Computed values

rhombohedral ZnTe₆O₁₃ (space group R3̄) was studied in HSE, where its calculated bandgap equals 4.26 eV.
monoclinic C₁₀H₁₄GeN₆O₄ (space group C2/c) was studied in HSE, where its calculated bandgap equals 3.96 eV.
CeThO4 (space group P4/mmm) was studied in r²SCAN, where its calculated bandgap equals 1.94 eV.
monoclinic NiZn₂SbO₆ (space group P2₁/m) was studied in HSE, where its calculated bandgap equals 1.28 eV.